Formula & Case & Functional & Remark & Result \\
\hline
aqueous cleavage of the Ge-Si bond of Ge(OSiH3)3-SiH3 (a cluster model of SiGe under its native oxide) by water & 3 additional explicit water molecules, pure water, associative pathway, not the lowest one found & LC-ωPBE-D3(BJ)/SMD//B3LYP-D4 & this method missed its lab check; ωB97M-V's barriers for Ge and SiGe are far above those from measured etch rates & ΔG‡(25 °C, largest rise from reactants or any earlier minimum) 195.1 kJ/mol \\
the aqueous cleavage of the Si-O bond of Si(OPO(OH)2)(OSiH3)2-OSiH3 (a cluster model of SiO2) by OH⁻ & 3 further explicit waters, etchant at 1 mol/L, associative path & ωB97M-V/C-PCM//B3LYP-D4 & this method missed its lab check & ΔG‡(25 °C, largest rise from reactants or any earlier minimum) 39.4 kJ/mol; per-bond log10 TST rate (rate in s⁻¹) for 1 M etchant at T = 25 °C 5.9 \\
the aqueous cleavage of the Si-O bond of Si(OSiH3)2(CH3)-OSiH3 (a cluster model of a low-k organosilicate) by H3PO4 & 3 further explicit waters, etchant at 1 mol/L, an alternative to the lowest path found, direct path with no adduct & ωB97M-V/SMD//B3LYP-D4 & this method missed its lab check & ΔG‡(25 °C, largest rise from reactants or any earlier minimum) 94.3 kJ/mol \\
Hf-O bond-breaking reaction in aqueous etching of Hf silicate by the F⁻ ion (cluster model Hf(OH)$_3$-OSi(OH)$_3$) & 1 M etchant, 3 more waters treated explicitly, bond from the metal to the incoming group forms first & r2SCAN-D4/SMD//B3LYP-D4 & this method missed its lab check; the metal has fewer neighbors than in many solids, so may react far more easily than its film; the metal may hold too few waters; ωB97M-V's barriers on metals are below measured ones; forms with a further bridge, which can be much lower, were left out & ΔG‡(25 °C, largest rise from reactants or any earlier minimum) 46.7 kJ/mol; per-bond log10 TST rate (rate in s⁻¹) for 1 M etchant at T = 25 °C 4.6 \\
aqueous cleavage of the Si-O bond of Si(OH)-O at a corner of the prism Si6O9, on the edge between its two triangles, whose other corners bear H (a cluster model of SiO2) by HF2⁻ & extra explicit waters: 3, etchant: 1 M, mechanism: associative & LC-ωPBE-D3(BJ)/SMD//B3LYP-D4 & this method missed its lab check & ΔG‡(25 °C, largest rise from reactants or any earlier minimum) 65.0 kJ/mol; per-bond log10 TST rate (rate in s⁻¹) for 1 M etchant at T = 25 °C 1.4 \\
aqueous cleavage of the B-N bond of B(NH2)(OH)-NHB(NH2)2 (a cluster model of boron nitride) by F⁻ & 3 additional explicit water molecules, 1 M etchant, associative pathway, not the lowest path found & PBE0-D3(BJ)/SMD//B3LYP-D4 & this method missed its lab check & ΔG‡(25 °C, largest rise from reactants or any earlier minimum) 97.4 kJ/mol \\
aqueous cleavage of the Si-Si bond of SiH2(OH)-SiH2BH3⁻ (a cluster model of boron-doped silicon) by OH⁻ & 3 additional explicit water molecules, 1 M etchant, associative pathway, not the lowest path found & ωB97M-V/SMD//B3LYP-D4 & this method missed its lab check; continuum solvation is poor at so high a charge & ΔG‡(25 °C, largest rise from reactants or any earlier minimum) 92.8 kJ/mol \\
neutral aqueous hydrolysis of SiH$_3$–GeH$_3$ (a cluster mimicking SiGe) at the Si–Ge bond & 3 additional explicit water molecules, pure water, associative pathway, not the lowest one found & LC-ωPBE-D3(BJ)/SMD//B3LYP-D4 & this method missed its lab check; rough, as a constrained structure stands in for a saddle; ωB97M-V's barriers for Ge and SiGe are far above those from measured etch rates & ΔG‡(25 °C, largest rise from reactants or any earlier minimum) 139.3 kJ/mol \\
Si–N bond scission by aqueous HF in the presence of H$_3$O⁺ for the SiH$_2$(NH$_2$)–NHSiH$_3$ cluster model of H-rich SiN_x or polysilazane & associative mechanism, 3 additional explicit waters, preformed etchant complex at 1 mol/L & ωB97M-V/C-PCM//B3LYP-D4 & this method missed its lab check; probably overstates the barrier, as another protonated group would leave first; ωB97M-V's Si-N barriers are far below those from measured etch rates & ΔG‡(25 °C, largest rise from reactants or any earlier minimum) 23.1 kJ/mol; log10 of the per-bond transition state theory rate in s⁻¹ at 25 °C with 1 M preformed etchant complex 8.7 \\
aqueous cleavage of the Si-O bond of Si(OSi(OH)3)F2-OSi(OH)3 (a cluster model of SiO2) by water & 3 additional explicit water molecules, pure water, associative pathway, not the lowest one found & PBE0-D3(BJ)/SMD//B3LYP-D4 & this method missed its lab check & ΔG‡(25 °C, largest rise from reactants or any earlier minimum) 44.1 kJ/mol \\
aqueous oxidation of the Si-H bond of Si(OH)-H on an edge of a ten-atom cage cut from silicon and capped with H, as on a (100) face (a cluster model of silicon) by H2O2 & reactants plus 3 explicit H2O, etchant conc. 1 M, multistep oxidative route & ωB97M-V/C-PCM//B3LYP-D4 & this method missed its lab check & ΔG‡(25 °C, largest rise from reactants or any earlier minimum) 126.6 kJ/mol; per-bond log10 TST rate (rate in s⁻¹) for 1 M etchant at T = 25 °C -9.4 \\
aqueous-phase Si–H scission of Si(OH)$_3$-H by the HF$_2$⁻ ion & extra explicit waters: 3, etchant: 1 M, mechanism: associative & LC-ωPBE-D3(BJ)/SMD//B3LYP-D4 & this method missed its lab check & ΔG‡(25 °C, largest rise from reactants or any earlier minimum) 63.9 kJ/mol; per-bond log10 TST rate (rate in s⁻¹) for 1 M etchant at T = 25 °C 1.6 \\